First-principles data

DFT (PBEsol) predicts that ordered In0.2Al0.8Sb (I-4, no. 82) (remark: without LO-TO splitting) has a top zone-centre optical mode of 308 cm⁻¹. PET-OMAD-S (machine-learned potential) gives YAu8Al2 (C2/m, no. 12) (remark: without LO-TO splitting) a top zone-centre optical mode of 270 cm⁻¹. PET-OMat-S (machine-learned potential) gives Mg4Pt2PdAg (R-3m) (remark: without LO-TO splitting) a top zone-centre optical mode of 282 cm⁻¹. DFT (PBEsol) gives LaCo2Zn5 (Immm, no. 71) (remark: without LO-TO splitting) a top zone-centre optical mode of 265 cm⁻¹. EAM (force field) predicts that Ta5Pd (Cmmm) (remark: without LO-TO splitting) has a top zone-centre optical mode of 174 cm⁻¹. PET-OMAD-S (machine-learned potential) predicts that Ti3InN (C2/m) (remark: without LO-TO splitting) has a top zone-centre optical mode of 624 cm⁻¹. PET-OMat-S (machine-learned potential) gives Mg3IrAu2 (P4/mmm) (remark: without LO-TO splitting) a top zone-centre optical mode of 311 cm⁻¹. MACE-MPA-0 (machine-learned potential) gives SrIn5 (Cmmm, no. 65) (remark: without LO-TO splitting) a top zone-centre optical mode of 114 cm⁻¹. DFT (PBEsol) predicts that ordered Mg0.5Cd0.25Zn0.25Se (I-42m, no. 121) (remark: without LO-TO splitting) has a top zone-centre optical mode of 289 cm⁻¹. EAM (force field) gives CoCu6Al (R-3m) (remark: without LO-TO splitting) a top zone-centre optical mode of 282 cm⁻¹. DFT (PBEsol) predicts that Ti4MoC4 (I4/m, no. 87) (remark: without LO-TO splitting) has a top zone-centre optical mode of 699 cm⁻¹. DFT (PBEsol) gives In2MnTeO8 (Cmmm) (remark: without LO-TO splitting) a top zone-centre optical mode of 742 cm⁻¹. PET-OMAD-S (machine-learned potential) gives V5Al3 (I-4m2, no. 119) (remark: without LO-TO splitting) a top zone-centre optical mode of 373 cm⁻¹. DFT (PBEsol) gives ordered HgSe0.6Te0.4 (Imm2, no. 44) (remark: without LO-TO splitting) a top zone-centre optical mode of 169 cm⁻¹. MACE-MPA-0 (machine-learned potential) gives ordered Ba0.5Sr0.5Al (Cmcm, no. 63) (remark: without LO-TO splitting) a top zone-centre optical mode of 298 cm⁻¹. DFT (PBEsol) gives ordered Hg0.25Zn0.75S0.75Te0.25 (P3m1, no. 156) (remark: without LO-TO splitting) a top zone-centre optical mode of 328 cm⁻¹.